r2SCAN gives La2SnS5 (space group Pbam) a mean lattice thermal conductivity with one isotope of each element at 300 K by the Boltzmann equation in r2SCAN of 2.22 W/(m K) and a share of the heat-carrying phonons' scattering that is by four-phonon collisions at 300 K by the Boltzmann equation in r2SCAN of 9 %. r2SCAN predicts that HfZrN2Se (space group P-3m1) (temperature: 300) has a mean lattice thermal conductivity with one isotope of each element at 300 K by the Boltzmann equation in r2SCAN of 14.11 W/(m K), a share of the heat-carrying phonons' scattering that is by four-phonon collisions at 300 K by the Boltzmann equation in r2SCAN of 5 % and a free path beyond which half of the heat is carried at 300 K by the Boltzmann equation in r2SCAN of 36.1 nm.